{"compound": "monoclinic Ag2Al2SSe3", "space_group": "C2, no. 5", "method": "PET-OMAD-S (machine-learned potential)", "Debye characteristic temperature from elastic data [K]": 221.0}
{"compound": "tetragonal HfO2", "system": "+5.4% shear strain between [001] and [110]", "method": "r2SCAN", "computed energy band gap [eV]": 5.3, "experimental value": "unstrained HfO2 (phase not stated): band gap 5.5 eV"}